{"formula": "Al2GaNi4Y", "sg": "#166", "case": "neutral Ga_Ni defect (13-fold site), 32-atom host supercell", "xc": "N12", "remark": "doubtful: the average over energy may be far from the value at the Fermi level itself, and can even change the other way", "electronic density of states near the Fermi level (within about 0.4 eV) [states/eV per atom]": 0.516}
{"formula": "Cu2HgS3SeSn", "sg": "#8", "case": "Cl_Se defect, site fraction 1/4", "xc": "DFT-HSE06", "calculated maximum gap around the Fermi energy [eV]": 0.352, "calculated energy gap between occupied and unoccupied states [eV]": 0.000}
{"formula": "CoGeIrO6", "sg": "#162", "xc": "DFT-HSE06", "calculated electronic band gap [eV]": 0.0}
{"formula": "Al9NiPt5", "sg": "#156", "case": "neutral Va_Al defect (site 4 of 9), 45-atom supercell, referenced to the pure elements", "xc": "DFT-r2SCAN", "formation energy E_f [eV]": 2.4}
{"formula": "BaO3Zr", "sg": "#74", "case": "Pb_Ba defect, site fraction 1/8", "xc": "HLE16", "calculated maximum gap around the Fermi energy [eV]": 3.623, "calculated energy gap between occupied and unoccupied states [eV]": 3.623, "measured": "undoped BaO3Zr (cubic perovskite, Pm-3m): band gap 5.3 eV"}
{"formula": "CdCl6InTi", "sg": "#149", "case": "neutral Va_Cl defect, 27-atom host supercell", "xc": "DFT-HSE06", "calculated energy gap between occupied and unoccupied states [eV]": 0.199, "net spin magnetization integrated over the cell [Bohr magnetons]": 4, "maximum local spin moment [Bohr magnetons]": 1.421}
{"formula": "ordered Ta0.5Nb0.5Rh3", "sg": "#123", "xc": "DFT-PBEsol", "electronic density of states near the Fermi level (within about 0.4 eV) [states/eV per atom]": 0.610, "formation energy referenced to the Pm-3m phases of TaRh3 and NbRh3 [meV atom⁻¹]": 0.675}
{"formula": "ordered Ga0.75Al0.25Se0.5S0.5", "sg": "#156", "case": "neutral Va_Al defect, 32-atom host supercell", "xc": "r2SCAN+D3(BJ)", "average nearest-neighbor outward relaxation at the defect site [Å]": 0.036, "largest atomic shift in the host crystal [Å]": 0.707}
{"formula": "Pb3S2Se", "sg": "#123", "xc": "DFT-HSE06", "calculated maximum gap around the Fermi energy [eV]": 0.814, "calculated energy gap between occupied and unoccupied states [eV]": 0.814}
{"formula": "Co2MoRh", "sg": "#156", "xc": "DFT-r2SCAN", "ΔEf [eV atom⁻¹]": 0.1}
{"formula": "CeY3S6", "sg": "P21/m", "xc": "DFT-PBEsol", "electronic density of states near the Fermi level (within about 0.4 eV) [states/eV per atom]": 0.785, "maximum local spin moment [Bohr magnetons]": 0.818}
{"formula": "MgLaZn", "sg": "P31m", "case": "Ni substituting for Zn (next to 6 La and 3 Mg), 1 in 9", "xc": "SevenNet-0 (machine-learned potential)", "ΔE_sub [eV]": 0.0}
{"formula": "AsGe2La4", "sg": "#122", "case": "Ga_Ge defect, site fraction 1/8", "xc": "DFT (LDA)", "electronic density of states near the Fermi level (within about 0.4 eV) [states/eV per atom]": 0.706}
{"formula": "Ca2RhZn3", "sg": "#166", "case": "neutral Va_Ca defect, 24-atom supercell, referenced to the pure elements", "xc": "DFT (LDA)", "formation energy E_f [eV]": 2.0}
{"formula": "Al3Hf3PdRh2", "sg": "#189", "case": "(10-10) slab, film thickness 6.2 Å", "xc": "DFT-HSE06", "calculated electronic band gap [eV]": 0.0}
{"formula": "SrTiO3", "sg": "R-3", "case": "(11-20) surface, 10.7 Å film", "xc": "rev-vdW-DF2", "electron affinity (EA) [eV]": 2.4, "measured": "SrTiO3 (perovskite, Pm-3m): electron affinity 4.1 eV"}
{"formula": "Cu4YZn2", "sg": "#139", "case": "(1 0 0) slab, film thickness 15.9 Å", "xc": "DFT-r2SCAN", "electronic density of states near the Fermi level (within about 0.2 eV) [states/eV per atom]": 0.391}
{"formula": "As2HfNi", "sg": "#62", "case": "(0 0 1) slab, film thickness 6.5 Å", "xc": "DFT-PBEsol", "γ_surf [J/m2]": 1.4}
{"formula": "Al2In2NP3", "sg": "#156", "case": "(11-20) slab, film thickness 3.8 Å", "xc": "DFT-PBEsol", "calculated electronic band gap [eV]": 2.0}
{"formula": "In3Pt2Y2", "sg": "#12", "xc": "r2SCAN+SOC", "mean atomic volume [Å³/atom]": 22}
{"formula": "LaNi2Ga", "sg": "R-3m", "case": "Fe substituting for Ni, 1 in 16", "xc": "DFT-PBEsol", "electronic density of states near the Fermi level (within about 0.4 eV) [states/eV per atom]": 0.739}
{"formula": "BaPdSn3", "case": "(100) film, about 10 Å thick, with Au for the outermost Pd", "xc": "HISS+SOC", "calculated electronic band gap [eV]": 0.0}
{"formula": "H2KN", "sg": "#18", "case": "neutral Va_H defect, 32-atom host supercell", "xc": "DFT-HSE06", "calculated maximum gap around the Fermi energy [eV]": 2.660, "calculated energy gap between occupied and unoccupied states [eV]": 2.660, "net spin magnetization integrated over the cell [Bohr magnetons]": 1}
{"formula": "As2Ga4NP", "sg": "#121", "case": "(1 0 0) slab, film thickness 5.3 Å", "xc": "DFT-HSE06", "IP [eV]": 5.2}